Computed values

When conduction electrons in Li5AlS4 in P21/m is calculated with r2SCAN with spin–orbit coupling, the Seebeck coefficient at 600 K and a carrier concentration of 1e+18 cm⁻³ is -561 μV/K, the Seebeck coefficient at 600 K and a carrier concentration of 1e+19 cm⁻³ is -366 μV/K, the Seebeck coefficient at 600 K and a carrier concentration of 1e+20 cm⁻³ is -194 μV/K and the Seebeck coefficient at 600 K and a carrier concentration of 1e+21 cm⁻³ is -69 μV/K. We ran r2SCAN with spin–orbit coupling on hole transport in Ba2LaTaO6 in C2/m and found that its Seebeck coefficient at 600 K and a carrier concentration of 1e+18 cm⁻³ is 833 μV/K, its Seebeck coefficient at 600 K and a carrier concentration of 1e+19 cm⁻³ is 634 μV/K, its Seebeck coefficient at 600 K and a carrier concentration of 1e+20 cm⁻³ is 436 μV/K and its Seebeck coefficient at 600 K and a carrier concentration of 1e+21 cm⁻³ is 241 μV/K. We ran r2SCAN with spin–orbit coupling on hole transport in CdGaON in Pca21 (remark: The undoped crystal's own electrons and holes change the coefficient by 10 μV/K or more up to 10¹⁸ per cm³ at 900 K, and the second set's often at heavier doping and lower temperature too. Those values hang on the gap, and on giving electrons and holes the same relaxation time. r2SCAN usually makes a gap too narrow. HSE06 gives these bands a gap of 1.64 eV) and found that its Seebeck coefficient at 600 K and a carrier concentration of 1e+18 cm⁻³ is 701 μV/K, its Seebeck coefficient at 600 K and a carrier concentration of 1e+19 cm⁻³ is 504 μV/K, its Seebeck coefficient at 600 K and a carrier concentration of 1e+20 cm⁻³ is 308 μV/K and its Seebeck coefficient at 600 K and a carrier concentration of 1e+21 cm⁻³ is 126 μV/K. We ran HSE06 with spin–orbit coupling on hole transport in Ag3Cu3P2S8 in P1 and found that its Seebeck coefficient at 600 K and a carrier concentration of 1e+18 cm⁻³ is 589 μV/K, its Seebeck coefficient at 600 K and a carrier concentration of 1e+19 cm⁻³ is 393 μV/K, its Seebeck coefficient at 600 K and a carrier concentration of 1e+20 cm⁻³ is 214 μV/K and its Seebeck coefficient at 600 K and a carrier concentration of 1e+21 cm⁻³ is 109 μV/K. We ran r2SCAN with spin–orbit coupling on hole transport in antiperovskite Ni3InN (remark: The undoped crystal's own electrons and holes change the coefficient by 10 μV/K or more up to 10²¹ per cm³ at 300 K, up to 10²¹ at 600 K and up to 10²¹ at 900 K, and the second set's often at heavier doping and lower temperature too. Those values hang on the overlap, and on giving electrons and holes the same relaxation time. r2SCAN can close a real gap. HSE06 gives these bands no gap) and found that its Seebeck coefficient at 600 K and a carrier concentration of 1e+18 cm⁻³ is 13 μV/K, its Seebeck coefficient at 600 K and a carrier concentration of 1e+19 cm⁻³ is 13 μV/K, its Seebeck coefficient at 600 K and a carrier concentration of 1e+20 cm⁻³ is 13 μV/K and its Seebeck coefficient at 600 K and a carrier concentration of 1e+21 cm⁻³ is 15 μV/K. When conduction electrons in ScVO4 (scandium vanadate) in P2/c is calculated with r2SCAN with spin–orbit coupling, the Seebeck coefficient at 600 K and a carrier concentration of 1e+18 cm⁻³ is -811 μV/K, the Seebeck coefficient at 600 K and a carrier concentration of 1e+19 cm⁻³ is -612 μV/K, the Seebeck coefficient at 600 K and a carrier concentration of 1e+20 cm⁻³ is -414 μV/K and the Seebeck coefficient at 600 K and a carrier concentration of 1e+21 cm⁻³ is -219 μV/K. We ran r2SCAN with spin–orbit coupling on hole transport in C10H8AgN3O2 in P2/c (remark: The undoped crystal's own electrons and holes change the coefficient by 10 μV/K or more up to 10¹⁹ per cm³ at 900 K, and the second set's often at heavier doping and lower temperature too. Those values hang on the gap, and on giving electrons and holes the same relaxation time. r2SCAN usually makes a gap too narrow. HSE06 gives these bands a gap of 2.16 eV) and found that its Seebeck coefficient at 600 K and a carrier concentration of 1e+18 cm⁻³ is 740 μV/K, its Seebeck coefficient at 600 K and a carrier concentration of 1e+19 cm⁻³ is 542 μV/K, its Seebeck coefficient at 600 K and a carrier concentration of 1e+20 cm⁻³ is 344 μV/K and its Seebeck coefficient at 600 K and a carrier concentration of 1e+21 cm⁻³ is 145 μV/K. We ran HSE06 with spin–orbit coupling on conduction electrons in Cd2ZnTe2Se in Cmc21 and found that its Seebeck coefficient at 600 K and a carrier concentration of 1e+18 cm⁻³ is -305 μV/K and its Seebeck coefficient at 600 K and a carrier concentration of 1e+19 cm⁻³ is -132 μV/K.